Simulation summary

We ran rev-vdW-DF2 on a (1 0 0)-oriented t-HfO₂ surface (slab thickness = 5.4 Å) (remark: doubtful: it includes the strain energy of another functional's geometry) and found that its surface energy is 2.25 J/m².

When a (101̄0)-oriented 4H-SiC surface (d_slab = 5.3 Å, hydrogen termination) is calculated with PBE+D4, the ionization potential is 5.11 eV.

We ran PET-OMat-S (machine-learned potential) on a (1 1 0)-oriented chalcopyrite InAgSe₂ surface (slab thickness = 4.4 Å) and found that its surface energy is 0.22 J/m².

We ran PET-OMat-S (machine-learned potential) on the (100) surface of HfTi (C2) (10.5 Å film) and found that its surface energy is 1.82 J/m².

We ran LDA+U on CaCu2O3 (Pmmn) and found that its density of states within about 0.4 eV of the Fermi level is 0.262 states/eV per atom.

We ran DFT (LDA) on the (0 0 1) surface plane of erlichmanite (OsS₂) (slab thickness = 8.5 Å) and found that its ionization potential is 5.12 eV.

When a (0 1 0)-oriented ScYLa₂O₆ surface (Cm) (slab thickness = 3.7 Å) is calculated with DFT-HSE06, the electron affinity is 1.09 eV.

We ran DFT-PBEsol on a Mn-for-Cu substitution in CuAuHf₂Si₄ (P4̄m2) (1 out of 4) and found that its lattice constant a is 3.718 Å, its lattice constant c is 9.027 Å, its mean distance from the doped site to its 8 nearest neighbours is 2.595 Å and its change in volume per atom is 0.258 %.

When an Al substitutional in Ge (P3̄m1) (1 out of 36) is calculated with DFT (LDA) (remark: doubtful: it includes the strain energy of another functional's geometry), the substitution energy is 0.07 eV.

We ran PBE+D3(BJ) on TiZrN₂Cl₂ (P2/m) and found that its mean spacing of the layers is 9.084 Å.

When a (112̄0)-oriented BaCd₂SbBi surface (P3m1) (slab thickness = 4.9 Å) is calculated with DFT-PBE, the calculated band gap is 1.09 eV.

We ran DFT (LDA) on an isolated sheet of InSbS₂Te (remark: doubtful) and found that its electron affinity is 5.36 eV.

When an isolated sheet of CdCl₂ (R3̄m) (2-layer slab) is calculated with PET-MAD-S 1.6+D3(BJ) (machine-learned potential), the cleavage energy is 0.23 J/m².

We ran DFT-PBEsol on a neutral Sn vacancy (next to 4 Ge) in Sn₃Ge₃Si₄ (Cm) (30-atom supercell, elemental reference states) (remark: doubtful) and found that its formation energy is 1.47 eV.

We ran DFT-PBE on a (112̄0)-oriented Sn₂Mg₂As₃ surface (R3m) (slab thickness = 6.1 Å) and found that its mean distance to the nearest neighbour is 2.672 Å, its distance between the film's outermost nuclei is 4.408 Å and its shortest distance between two atoms is 2.555 Å.

We ran HSE06+D4 on N substituting for O in InGaO3 (R-3) (1 in 24) and found that its calculated widest gap near the Fermi level is 2.362 eV, its calculated gap between filled and empty levels is 2.362 eV, its net spin moment of the cell is 1 μB and its largest spin moment on one atom is 0.630 μB. When undoped InGaO3 (β-Ga2O3 type, C2/m) is measured, the band gap is 3.3 eV (approximate).

When a neutral O vacancy (site 2 of 3) in thortveitite-type In₂Si₂O₇ (cell size N_atoms = 33) is calculated with DFT (LDA), the calculated widest gap near the Fermi level is 2.127 eV and the calculated gap between filled and empty levels is 2.127 eV.

We ran DFT-PBE on layered hexagonal AlN (P63/mmc) and found that its calculated widest gap near the Fermi level is 3.269 eV and its calculated gap between filled and empty levels is 3.269 eV. When AlN (wurtzite, P63mc) is measured, the band gap is 6.2 eV (298 K).

We ran DFT-PBEsol on Li2Sn5 (P4/mbm) (remark: doubtful) and found that its density of states within about 0.4 eV of the Fermi level is 0.346 states/eV per atom.

When the (11-20) surface of WC-type NbN (P-6m2) (7.3 Å film) is calculated with DFT-PBEsol, the work function is 4.14 eV. In experiments on NbN (phase not stated), the work function is 3.92 eV.

When V substituting for Nb in NbSi3C4 (P3m1) (1 in 4) is calculated with DFT-r2SCAN, the substitution energy is -0.57 eV.

We ran AM05 on NiCoSi₄ (P4/mmm) and found that its density of states within about 0.4 eV of the Fermi level is 0.184 states/eV per atom.

When a neutral Ca vacancy in CaCN2 (C2/m) (under -0.5% of biaxial strain in the (0001) plane, 32-atom cell) is calculated with DFT-PBEsol (remark: doubtful: the moment doesn't fit the electron count, so bands are partly filled on this k-mesh), the net spin moment of the cell is 1.482 μB and the largest spin moment on one atom is 0.097 μB.

When HfZr3O8 (P1) is calculated with MACE-MPA-0 (machine-learned potential), the shear modulus (Hill average) is 94.65 GPa, the Young's modulus (Hill average) is 245.3 GPa, the highest zone-centre vibration of the computed cell is 673.5 cm⁻¹, the energy of mixing from HfO2 and ZrO2 in the Pca21 structure is 1.299 meV/atom, the Poisson's ratio (Hill average) is 0.296 and the longitudinal speed of sound in a polycrystal is 6.894 km/s.

We ran PBE+D3(BJ) on a sheet of W2SSe3 (P21/m) (1 layer) and found that its cleavage energy is 0.57 J/m².

When TiHfAlCuO₆ (R3) is calculated with DFT-PBE, the elastic constant C44 is 53.63 GPa, the highest zone-centre vibration of the computed cell is 682.3 cm⁻¹, the energy of mixing from CuAlTi2O6 and CuAlHf2O6 in the R3 structure is 12.82 meV/atom, the Poisson's ratio (Hill average) is 0.335, the longitudinal speed of sound in a polycrystal is 6.261 km/s and the transverse speed of sound in a polycrystal is 3.117 km/s.

We ran DFT-PBEsol on a (112̄0)-oriented GeSi₄C surface (P3m1) (slab thickness = 7.2 Å) and found that its surface energy is 0.87 J/m².

We ran PBE+D3(BJ) on ReMoTa₂S₈ (Cm) and found that its volume is 17.7 Å³ per atom.

When CaRh2 (Fd-3m) is calculated with DFT-PBE, the density of states within about 0.4 eV of the Fermi level is 1.044 states/eV per atom.

When PbSiGe₂ (P4̄m2) is calculated with AM05, the volume is 26.5 Å³ per atom.

When a (1 0 0)-oriented Zn₂Mg₃O₅ surface (C2/m) (slab thickness = 4.3 Å) is calculated with DFT (LDA), the electron affinity is 4.35 eV.

When a Si-for-Ga substitution (site 2 of 2) in Al₂GaAs₃ (P3m1) (1 out of 8) is calculated with DFT-r2SCAN (remark: doubtful: it includes the strain energy of another functional's geometry), the substitution energy is 1.69 eV.